Calculated properties

Crystal, Symmetry, Case, Theory, Result
MgZnSe2, P-4m2, -, r²SCAN+rVV10, volume 24.2 Å³/atom
BaCu2O2, I41/amd, temperature: 300, "derived from AMSET without the carriers' screening of phonons (r²SCAN's bands fitted to HSE06's, with spin-orbit coupling), and from the phonons' Boltzmann equation (r²SCAN+U)", peak figure of merit with electrons at 900 K for the lattice scaled from 300 K 0.23
antiperovskite Sc3InB, Pm-3m, -, PBEsol, energy of formation -0.42 eV/atom
La2HPO2, Cmcm, "gap: G0W0, wavelength: 193, period: 100, width: 30, height: 150", "r²SCAN+D4 with the gap of G₀W₀@r²SCAN, with independent particles", film's refractive index n at 193 nm 2.38; film's extinction coefficient k at 193 nm 0.85